[r2SCAN] Ba1 Ga1 Pd1 Zn2 (space group #44): unscreened plasma frequency = 4.83 eV, √⟨v_F²⟩ = 6.87 ×10⁵ m/s, ρ0 × λ = 15.0 ×10⁻¹⁶ Ω m², plasma frequency along the direction where it is lowest = 4.10 eV, largest principal plasma frequency = 5.18 eV, electrical resistivity times electron mean free path (ρ·λ) for transport along the best axis = 12.6 ×10⁻¹⁶ Ω m²
[r2SCAN] Au3 Ba1 Sr5 (space group #10): unscreened plasma frequency = 2.45 eV, √⟨v_F²⟩ = 4.07 ×10⁵ m/s, ρ0 × λ = 35.4 ×10⁻¹⁶ Ω m², plasma frequency along the direction where it is lowest = 2.16 eV, largest principal plasma frequency = 2.73 eV, electrical resistivity times electron mean free path (ρ·λ) for transport along the best axis = 30.2 ×10⁻¹⁶ Ω m²
[r2SCAN+U] Li2V6O15 (space group C2/m): unscreened plasma frequency = 1.07 eV, √⟨v_F²⟩ = 2.02 ×10⁵ m/s, ρ0 × λ = 92.1 ×10⁻¹⁶ Ω m², plasma frequency along the direction where it is lowest = 0.16 eV, largest principal plasma frequency = 1.83 eV, electrical resistivity times electron mean free path (ρ·λ) for transport along the best axis = 32.3 ×10⁻¹⁶ Ω m²
[r2SCAN] Al1 Fe6 Ga2 (space group #12): unscreened plasma frequency = 5.23 eV, √⟨v_F²⟩ = 6.37 ×10⁵ m/s, ρ0 × λ = 13.5 ×10⁻¹⁶ Ω m², plasma frequency along the direction where it is lowest = 4.28 eV, largest principal plasma frequency = 5.77 eV, electrical resistivity times electron mean free path (ρ·λ) for transport along the best axis = 11.4 ×10⁻¹⁶ Ω m²
[r2SCAN] Au2 Pd5 Te1 (space group #139): unscreened plasma frequency = 4.52 eV, √⟨v_F²⟩ = 4.50 ×10⁵ m/s, ρ0 × λ = 11.7 ×10⁻¹⁶ Ω m², plasma frequency along the direction where it is lowest = 4.44 eV, largest principal plasma frequency = 4.69 eV, electrical resistivity times electron mean free path (ρ·λ) for transport along the best axis = 11.7 ×10⁻¹⁶ Ω m²
[r2SCAN] Ca3 Ga3 Ni2 (space group #63): unscreened plasma frequency = 3.35 eV, √⟨v_F²⟩ = 4.38 ×10⁵ m/s, ρ0 × λ = 20.2 ×10⁻¹⁶ Ω m², plasma frequency along the direction where it is lowest = 1.54 eV, largest principal plasma frequency = 4.91 eV, electrical resistivity times electron mean free path (ρ·λ) for transport along the best axis = 9.52 ×10⁻¹⁶ Ω m²
[r2SCAN] Hf2 Rh5 Ta1 (space group #55): unscreened plasma frequency = 2.78 eV, √⟨v_F²⟩ = 3.83 ×10⁵ m/s, ρ0 × λ = 26.7 ×10⁻¹⁶ Ω m², plasma frequency along the direction where it is lowest = 2.47 eV, largest principal plasma frequency = 3.14 eV, electrical resistivity times electron mean free path (ρ·λ) for transport along the best axis = 21.7 ×10⁻¹⁶ Ω m²
[r2SCAN] NiScS2 (space group P3m1): unscreened plasma frequency = 3.08 eV, √⟨v_F²⟩ = 3.40 ×10⁵ m/s, ρ0 × λ = 18.3 ×10⁻¹⁶ Ω m², plasma frequency along the direction where it is lowest = 2.30 eV, largest principal plasma frequency = 3.41 eV, electrical resistivity times electron mean free path (ρ·λ) for transport along the best axis = 15.2 ×10⁻¹⁶ Ω m²
[r2SCAN] TmTi2Ga4 (space group I4/mmm): unscreened plasma frequency = 2.77 eV, √⟨v_F²⟩ = 3.18 ×10⁵ m/s, ρ0 × λ = 21.6 ×10⁻¹⁶ Ω m², plasma frequency along the direction where it is lowest = 2.67 eV, largest principal plasma frequency = 2.98 eV, electrical resistivity times electron mean free path (ρ·λ) for transport along the best axis = 20.0 ×10⁻¹⁶ Ω m²
[r2SCAN] Ni6 Ta1 Zr1 (space group #187): unscreened plasma frequency = 3.12 eV, √⟨v_F²⟩ = 3.39 ×10⁵ m/s, ρ0 × λ = 18.9 ×10⁻¹⁶ Ω m², plasma frequency along the direction where it is lowest = 2.59 eV, largest principal plasma frequency = 3.98 eV, electrical resistivity times electron mean free path (ρ·λ) for transport along the best axis = 9.96 ×10⁻¹⁶ Ω m²
[r2SCAN] P2 Rh8 Y1 (space group #12): unscreened plasma frequency = 3.45 eV, √⟨v_F²⟩ = 3.22 ×10⁵ m/s, ρ0 × λ = 14.7 ×10⁻¹⁶ Ω m², plasma frequency along the direction where it is lowest = 2.45 eV, largest principal plasma frequency = 3.90 eV, electrical resistivity times electron mean free path (ρ·λ) for transport along the best axis = 11.9 ×10⁻¹⁶ Ω m²
[r2SCAN] Cu1 La3 Zn2 (space group #65): unscreened plasma frequency = 3.71 eV, √⟨v_F²⟩ = 3.84 ×10⁵ m/s, ρ0 × λ = 16.4 ×10⁻¹⁶ Ω m², plasma frequency along the direction where it is lowest = 3.64 eV, largest principal plasma frequency = 3.77 eV, electrical resistivity times electron mean free path (ρ·λ) for transport along the best axis = 15.6 ×10⁻¹⁶ Ω m²